Calculations on trigonal WTaS2Se2 (P3m1) with r2SCAN yield a density of states within about 0.2 eV of the Fermi energy of 0.410 states/eV per atom.
Calculations on Au2SiP2 (Cmcm) with PBEsol (remark: doubtful) yield a density of states within about 0.2 eV of the Fermi energy of 0.305 states/eV per atom.
Calculations on orthorhombic Au3K2 (Immm) (+1.2% (001) biaxial strain) with r2SCAN yield a density of states within about 0.2 eV of the Fermi energy of 0.197 states/eV per atom, a strain energy Es of 3.037 meV per atom and a direction-averaged in-plane stress σip (positive for tension) of 1.419 GPa.
With WC, we obtain for hexagonal NbTa2HfN4 (P-6m2) a density of states within about 0.2 eV of the Fermi energy of 0.187 states/eV per atom.
Calculations on cubic In4CN3 (Pm-3m) with PBEsol yield a density of states within about 0.2 eV of the Fermi energy of 0.328 states/eV per atom, an arithmetic mean of the Voigt and Reuss shear moduli of 93.24 GPa, an E_Hill of 236.0 GPa, an elastic constant C11 of 277.3 GPa, an elastic constant C12 of 113.2 GPa and an elastic constant C44 of 101.6 GPa.
With PBEsol, we obtain for monoclinic Nb2Ta4N3 (C2/m) a density of states within about 0.2 eV of the Fermi energy of 0.383 states/eV per atom.
Calculations on orthorhombic Ti6BC3 (Amm2) with PBEsol yield a density of states within about 0.2 eV of the Fermi energy of 0.782 states/eV per atom.
Calculations on tetragonal AgTa2 (I4/mcm) with PBEsol yield a density of states within about 0.2 eV of the Fermi energy of 0.778 states/eV per atom.
Calculations on rhombohedral MoW4 (R-3m) with LAK yield a density of states within about 0.2 eV of the Fermi energy of 0.390 states/eV per atom.
Calculations on trigonal AlAg2Co (P3m1) (-0.75% uniaxial strain parallel to [11-20]) with PBEsol yield a density of states within about 0.2 eV of the Fermi energy of 0.650 states/eV per atom, an average vF of 3.891 10⁵ m/s, a spin polarisation of the electronic states near the Fermi level of -38.26 %, a strain energy Es of 0.352 meV per atom and a uniaxial stress σ (positive in tension) of -1.004 GPa.
Calculations on trigonal TaBiS2Se2 (P3m1) (at 4.5 GPa) with AM05 yield a density of states within about 0.2 eV of the Fermi energy of 0.664 states/eV per atom.
Calculations on TiTa2W3 (P2/m) (+1.2% biaxial strain in the (100) plane) with LDA yield a density of states within about 0.2 eV of the Fermi energy of 1.032 states/eV per atom.
With PBEsol+D3(BJ), we obtain for Au3CuSn4 (C2/m) a density of states within about 0.2 eV of the Fermi energy of 0.336 states/eV per atom.
Calculations on trigonal MoSnSSe3 (P3m1) with rev-vdW-DF2 yield a density of states within about 0.2 eV of the Fermi energy of 0.394 states/eV per atom.
With PBEsol, we obtain for orthorhombic AlCr2B2 (Cmmm) (under biaxial strain of +1% in the (100) plane, other dimensions fixed) a density of states within about 0.2 eV of the Fermi energy of 0.495 states/eV per atom, a strain energy Es of 3.203 meV per atom and a direction-averaged in-plane stress σip (positive for tension) of 5.519 GPa.
With PBEsol, we obtain for trigonal Zn3PSb (P3m1) (at 2 GPa) a density of states within about 0.2 eV of the Fermi energy of 0.290 states/eV per atom.
With PBE, we obtain for monoclinic Ti3HfSi4 (Pm) a density of states within about 0.2 eV of the Fermi energy of 0.302 states/eV per atom.
With PBEsol, we obtain for hexagonal Fe5Sc (P6/mmm) a density of states within about 0.2 eV of the Fermi energy of 0.901 states/eV per atom, a spin polarisation of the electronic states near the Fermi level of 11.49 % and a maximum local spin moment of 1.988 μ_B.
Calculations on rhombohedral CuMgO2 (R-3m) with PBE yield a density of states within about 0.2 eV of the Fermi energy of 0.795 states/eV per atom, an average vF of 1.337 10⁵ m/s, a spin polarisation of the electronic states near the Fermi level of -99.85 %, a maximum local spin moment of 0.595 μ_B and a total energy with respect to the Pm structure of -15.24 meV per atom.
With r2SCAN, we obtain for cubic vanadium carbide a density of states within about 0.2 eV of the Fermi energy of 0.543 states/eV per atom and an average vF of 4.874 10⁵ m/s.
With PBEsol, we obtain for Ge2Sn (P3m1) a density of states within about 0.2 eV of the Fermi energy of 0.068 states/eV per atom.
Calculations on tetragonal tungsten disilicide (-1.5% (100) biaxial strain) with PBEsol yield a density of states within about 0.2 eV of the Fermi energy of 0.086 states/eV per atom, a strain energy Es of 10.93 meV per atom and a direction-averaged in-plane stress σip (positive for tension) of -8.685 GPa.
Calculations on AuBe5-type ZrNi5 (F-43m) (+2.4% biaxial strain in the (111) plane, other dimensions held) with PBE yield a density of states within about 0.2 eV of the Fermi energy of 1.217 states/eV per atom, a spin polarisation of the electronic states near the Fermi level of -30.02 %, a maximum local spin moment of 0.332 μ_B, a strain energy Es of 17.26 meV per atom and a direction-averaged in-plane stress σip (positive for tension) of 8.853 GPa.
Calculations on tetragonal Pt4NiCo2Ir (P4/mmm) with LDA yield a density of states within about 0.2 eV of the Fermi energy of 1.565 states/eV per atom, a spin polarisation of the electronic states near the Fermi level of -47.18 % and a maximum local spin moment of 1.685 μ_B.
With PBE, we obtain for Ti2Cd (I4/mmm) a density of states within about 0.2 eV of the Fermi energy of 0.668 states/eV per atom, an average vF of 2.676 10⁵ m/s, a directionally averaged bare plasma frequency of 3.104 eV, an ωp (basal plane) of 3.209 eV, a ħω_p,c of 2.883 eV and a directionally averaged resistivity–mean free path product of 18.71 10⁻¹⁶ Ω m².
Calculations on ZrSiO4 (P4/mmm) with PBEsol (remark: doubtful) yield a density of states within about 0.2 eV of the Fermi energy of 0.037 states/eV per atom.
With LDA, we obtain for alpha-cobalt a density of states within about 0.2 eV of the Fermi energy of 0.960 states/eV per atom, an average vF of 3.369 10⁵ m/s, a spin polarisation of the electronic states near the Fermi level of -34.35 % and a maximum local spin moment of 1.504 μ_B. Experimentally, Co (P63/mmc) has an ordered moment of 1.72 μB (for Co, 0 K, neutron diffraction).
With PBE, we obtain for monoclinic Pt3Ge (C2/m) (at 12 GPa) (remark: doubtful) a density of states within about 0.2 eV of the Fermi energy of 0.243 states/eV per atom.
Calculations on cubic RuCo (Pm-3m) (in the CoFe lattice) with WC yield a density of states within about 0.2 eV of the Fermi energy of 1.581 states/eV per atom, an average vF of 3.314 10⁵ m/s, a spin polarisation of the electronic states near the Fermi level of -52.92 % and a maximum local spin moment of 1.226 μ_B.
Calculations on rhombohedral Bi2ZrMg (R-3m) with PBE yield a density of states within about 0.2 eV of the Fermi energy of 0.471 states/eV per atom and an average vF of 4.752 10⁵ m/s.
With PBEsol, we obtain for delta-AuSn (P63/mmc) (-4.5% biaxial strain in the (11-20) plane, other dimensions held) a density of states within about 0.2 eV of the Fermi energy of 0.309 states/eV per atom, an average vF of 11.38 10⁵ m/s, a strain energy Es of 70.10 meV per atom and a direction-averaged in-plane stress σip (positive for tension) of -12.59 GPa.
Calculations on tetragonal NiCuPtCo (P4mm) (in the CoPtPdNi lattice) with WC yield a density of states within about 0.2 eV of the Fermi energy of 1.101 states/eV per atom, an average vF of 2.834 10⁵ m/s, a spin polarisation of the electronic states near the Fermi level of -58.09 % and a maximum local spin moment of 1.865 μ_B.